{"compound": "Y2IrSi2", "space_group": "C2/m", "system": "(010) surface, 8.3 Å film", "method": "r2SCAN+SOC", "WF [eV]": 3.86}